DFT results

rhombohedral MnB2GeO6 (space group R-3, #148), substitutional tin on the boron site (SnB), site fraction 1/8; MS-PBEl (remark: doubtful: the moment doesn't fit the electron count, so bands are partly filled on this k-mesh); total spin magnetic moment of the cell 20.11 Bohr magnetons; largest on-site spin moment 4.595 Bohr magnetons
CdAt2 (space group R-3m), neutral Cd vacancy (site 1 of 2), 24-atom cell; rev-vdW-DF2 (remark: doubtful); total spin magnetic moment of the cell 0.130 Bohr magnetons; largest on-site spin moment 0.014 Bohr magnetons